Within HSE06@PBE, ordered Ga0.6Al0.4As(010) surface (space group Cm) (4.0 Å thick) is found to have a theoretical lowest direct bandgap of 2.509 eV. In the lab, Ga0.6Al0.4As (alloy, F-43m) shows a band gap of 1.92 eV (film, 296 K, band-edge photoluminescence peak energy, composition by AES).